Calculated properties

Compound & Symmetry & Case & Functional & Remark & Result \\
\hline
cubic Sc2O3 & - & Sc-site Ag (Ag_{Sc}), on the 8a site with 6 O neighbours at a mean 2.12 Å & r²SCAN with HSE06 band edges & less sure for a partly filled d or f shell; the host's gap may be too narrow & (2+/+) thermodynamic transition level above the valence band edge 0.91 eV; (2+/+) thermodynamic transition level below the conduction band edge 4.78 eV; (+/0) thermodynamic transition level above the valence band edge 1.31 eV; (+/0) thermodynamic transition level below the conduction band edge 4.38 eV; (0/−) thermodynamic transition level above the valence band edge 2.12 eV; (0/−) thermodynamic transition level below the conduction band edge 3.58 eV \\
luzonite Ga3AlAs4 & P-43m & O on As's site, an ordered alloy & HSE06 hybrid DFT & this method missed its lab check & (+/−) thermodynamic transition level above the valence band edge 1.02 eV; (+/−) thermodynamic transition level below the conduction band edge 0.65 eV \\
zincblende AlP & - & P-site Bi (Bi_{P}) & DD-RSH-CAM & spin-orbit coupling matters here, and is left out & (+/0) thermodynamic transition level above the valence band edge 0.36 eV; (+/0) thermodynamic transition level below the conduction band edge 2.13 eV \\
wurtzite AlN & P63mc & Sc on Al's site next to Zr on Al's site, in its lowest form at each charge & r2SCAN meta-GGA & its two charges lie on unlike sites or axes; not checked against measurements & (0/−) thermodynamic transition level above the valence band edge 4.19 eV; pressure coefficient of the (0/-1) charge transition level with respect to the valence band edge 1 meV/GPa; linear pressure coefficient of E_CBM − ε(0/-1) 41 meV/GPa \\
wurtzite ZnO & P63mc & P on O's site, net spin 0 μB at charge +3 and 1 μB at charge +2, in a metastable form at charge +3 & r2SCAN meta-GGA & the same atoms are lower as another defect; it has rearranged away from the named sites; one charge is never the lowest (negative U); this method missed its lab check & (3+/2+) thermodynamic transition level above the valence band edge 0.96 eV; (3+/2+) thermodynamic transition level below the conduction band edge 0.30 eV \\
Cl on Se's site in free-standing monolayer WSe2 (2H) under 2% biaxial compression & - & - & rev-vdW-DF2 & such values missed their lab check & (+/0) thermodynamic transition level above the valence band edge 1.04 eV; (+/0) thermodynamic transition level below the conduction band edge 0.51 eV; CTL (+1/0) w.r.t. vacuum -4.20 eV; (0/−) thermodynamic transition level above the valence band edge 1.47 eV; (0/−) thermodynamic transition level below the conduction band edge 0.08 eV; CTL (0/-1) w.r.t. vacuum -3.77 eV \\
ferroelectric LiNbO3 & R3c & Nb-site Ir (Ir_{Nb}) & HSE06 hybrid DFT & spin-orbit coupling matters here, and is left out; less sure for a partly filled d or f shell; the host's gap is unsure & (−/2−) thermodynamic transition level above the valence band edge 3.02 eV; (−/2−) thermodynamic transition level below the conduction band edge 2.11 eV \\
hexagonal GaN & - & Mn-Ge pair (Mn_{Ga}–Ge_{Ga}), net spin 4 μB at charge +1 and 5 μB at charge 0 & DD-r²SCAN & - & (+/0) thermodynamic transition level above the valence band edge 1.35 eV; (+/0) thermodynamic transition level below the conduction band edge 2.34 eV \\